1. MgHgSn2P4 (I-4), Sn vacancy, site 2d at 0 0.5 0.75, in the growth that favours it most: r²SCAN+rVV10 with HSE06 band edges formation energy with the Fermi level at midgap 1.78 eV
2. C8H4O4Sn (C2, no. 5), (001) slab, outermost layer H, subsurface H and C: r²SCAN+rVV10 Δz of surface H (positive away from the slab center) 0.08 Å
3. BaMg5Bi4 (P-3m1), (10-12) surface, ending in Mg over Mg and Bi, from the bulk band edges: r²SCAN+rVV10 electron affinity χ 3.17 eV
4. β-silicon nitride, B-Ge pair (B_Si–Ge_Si): PBE0 association energy for B_Si× + Ge_Si× ⇌ (B_Si-Ge_Si)× (positive = bound) 0.16 eV, association energy for B_Si′ + Ge_Si× ⇌ (B_Si-Ge_Si)′ (positive = bound) 0.12 eV
5. La5Sn2O12 (C2/m, no. 12), (100) slab, outermost layer half a plane of O, subsurface LaSn2O4: r²SCAN electron work function 3.84 eV
6. RuMo2S4 (P-1, no. 2), (100) slab, outermost layer S, subsurface MoS, from the bulk band edges: HSE06 electron affinity χ 4.41 eV
7. CdBeSe2 (Pna21, no. 33), Be-site vacancy: r²SCAN with HSE06 band edges (remark: further charges may be stable) number of singly occupied orbitals in the 0 charge state 0.00, number of singly occupied orbitals in the -1 charge state 1, number of singly occupied orbitals in the -2 charge state 0.00
8. cubic double perovskite lead magnesium tungstate, (100) slab, outermost layer half a plane of Pb2O2, subsurface MgWO4: r²SCAN mean tensile surface stress (τ11 + τ22)/2 1.7 N/m
9. Ag2AlBSe4 (I-4), Be on B's site, in the growth that favours it most: r²SCAN with HSE06 band edges formation energy with the Fermi level at midgap -0.32 eV
10. alpha-aluminum oxide, O interstitial: r²SCAN with HSE06 band edges (remark: further charges may be stable) PL band width W(300 K) for hole capture by the -2 state 0.89 eV
11. Mg2CdSe3 (Cc), (010) surface, ending in MgCdSe2 over Mg2Se2, from the bulk band edges: r²SCAN+rVV10 ionization energy 6.50 eV
12. Cu2B2SeS3 (C2), Se vacancy, in the growth that favours it most: r²SCAN with HSE06 band edges formation energy with the Fermi level at midgap 2.32 eV